Computed values

Formula; Symmetry; System; Method; Remark; Result; measured
Cs2Ag2ZrSe4; No. 21; C222 configuration, 50% heteroatomic pairs; DFT (PBEsol); -; volume 29.7 Å³ per atom; -
Sc4RhCo2Hg; No. 166; (0001)-plane biaxial strain: +2.4%, cell clamped out of plane; DFT (r2SCAN); -; net moment 0.28 μB per atom; -
Cd4Bi2O; No. 139; lattice parameters set to Ca4Bi2O values; DFT (r2SCAN); -; "mean distance to the nearest neighbour 2.689 Å; mean distance from the Cd site to its first shell of neighbours 2.444 Å"; -
Ru3RhCo6; P3m1; +1.5% uniaxial strain along [1-100]; DFT (r2SCAN); doubtful; net moment 1.06 μB per atom; -
As2SeTe2; No. 166; lattice parameters set to Sc2SeTe2 values; rVV10; -; "elastic constant C33 35.94 GPa; elastic constant C44 15.04 GPa; Poisson's ratio (Hill average) 0.252"; -
KTlMnSnI6; R3; -; LAK; -; mean electron mass 0.42 electron masses; -
Ru6AlSi; P4/mmm; -; r2SCAN-L; -; energy of formation 0.04 eV per atom; -
GeSc2Te4; No. 160; -; rev-vdW-DF2; -; calculated band gap 0.00 eV; -
TaCu2; No. 139; -; DFT (r2SCAN); -; volume 13.7 Å³ per atom; -
Mn2Sn; No. 189; -; MACE-MPA-0 (machine-learned potential); without LO-TO splitting; top optical phonon 216 cm⁻¹; -
zinc gallium selenide; No. 227; -; hybrid DFT (HSE06); -; "lattice constant a 10.71 Å; density 5.634 g/cm³; mean distance to the nearest neighbour 2.512 Å; shortest distance from Ga to its first shell of neighbours 2.586 Å; longest distance from Ga to its first shell of neighbours 2.586 Å"; ZnGa2Se4 (defect chalcopyrite, I-4): density = 5.21 g/cm³ (structure type marked uncertain)
La2Ni3MnSi4; No. 115; -; DFT (PBEsol); -; net moment 0.23 μB per atom; -
zinc tungstate; No. 5; -; PET-OMAD-S (machine-learned potential); -; energy relative to the P2/c order 139.3 meV/atom; -
Co3NiAl2; No. 8; (100)-plane biaxial strain: +1.6%, cell clamped out of plane; hybrid DFT (HSE06); -; net moment 0.99 μB per atom; -
GaB3N4; No. 44; at 4 GPa; GFN1-xTB (tight binding); -; volume 9.8 Å³ per atom; -
CoMoIrRh; No. 47; -; hybrid DFT (HSE06); -; "density of states within about 0.2 eV of the Fermi level 0.707 states/eV per atom; mean Fermi velocity 3.952 10⁵ m/s; shear modulus (Hill average) 169.1 GPa; Young's modulus (Hill average) 432.4 GPa; Poisson's ratio (Hill average) 0.279; longitudinal speed of sound in a polycrystal 6.219 km/s"; -